Computed values

Compound	System	Theory	Remark	Result
amorphous SiO<sub>2</sub> with 4.1 OH/nm²	Mo(CO)6 adsorbed on a full inhibitor layer of acetic acid (bound by AcOH + OH* → C2H3O2* + H2O; 3.4 per nm²), less one molecule per cell,, lateral cell area: 1.45 nm²	HSE06-D3(BJ)//r2SCAN+rVV10	not checked against measurements; one patch of a glass that a learned potential made; the slab has a lower form	molecular adsorption energy (negative if bound) -0.65 eV
gas-phase reaction CoCp(CO) + Si(CH3)(OSiH3)3 → Co(Si(OSiH3)3)(CH3)Cp(CO)	second reactant: a molecular model of a methyl; surface modeled: a low-k organosilicate	r2SCAN-D4//ωB97X-D3(BJ)	not checked against measurements; another of the model's groups binds in the highest saddle, which may lie too low	activation enthalpy at 298 K (from separated reactants, singlet path) 20.1 kJ/mol
gaseous AlMe(O2CH)	name: (formato)(methyl)aluminium	binary-encounter-Bethe (BEB) theory on Hartree-Fock orbitals with an ωB97M-V threshold	not checked against measurements	peak total electron-impact ionization cross section 10.1 Å²; electron energy at the peak of the ionization cross section 77 eV
clean W(100)	one impact of a neutral 15 eV He atom, incident along the normal, on a line that passes 1.21 Å from W at the top and 1.58 Å from W at the top, slab at 0 K, at the moment of the greatest force on the projectile	PBEsol on r2SCAN geometries	not checked against measurements; one trajectory, not a mean	potential energy (relative to the slab at rest and the projectile far away) 12.12 eV
(2×2)-O/Ru(0001) (0.25 ML, hcp hollow)	N atom (bonded to 2 C and Zr, and to Ru of the surface) of intact adsorbed ZrCp(NMe2)3, surface coverage 0.99 nm⁻²	r2SCAN+rVV10	-	shortest bond length N-C 1.46 Å; longest bond length N-C 1.47 Å; bond length N-Zr 2.40 Å; bond length N-Ru (to the surface) 2.22 Å; height above the adsorbate-free surface's top heavy atom 1.3 Å
the Σ83 (119)[1-10] symmetric tilt grain boundary in fcc Ir	-	r²SCAN	-	radius of the largest interstitial hole, to the nearest nucleus 2.26 Å
hydroxylated (-111) surface of monoclinic HfO<sub>2</sub>, bearing 2.3 terminal and 2.3 bridging OH groups per square nanometre	reaction O-H* + MoF6 → O-MoF5* + HF (first ligand exchange), 1.31 nm² slab cell	transition-state theory on r2SCAN+rVV10	this method missed its lab check on barriers; other bonds change too	log10 of the rate constant of crossing the barrier in s⁻¹ (from the adsorbed state, 100 °C) 2.3; log10 of the rate constant of crossing the barrier in s⁻¹ (from the adsorbed state, 200 °C) 4.7; log10 of the rate constant of crossing the barrier in s⁻¹ (from the adsorbed state, 300 °C) 6.2; log10 of the rate constant of crossing the barrier in s⁻¹ (from the adsorbed state, 400 °C) 7.3
β-Si3N4(0001) with 6.0 NH2 and 6.0 NH per nm²	O atom (in a molecule with no bond to the surface; bonded to C; accepting an H bond from N) of intact adsorbed HCOOH, coverage 0.67 per nm²	PBEsol ΔSCF on r2SCAN+rVV10 geometries	its lab check passed, but had no case like this	core-level O 1s binding energy (from the vacuum level of the adsorbate-free surface, calibrated to one measured line) 536.33 eV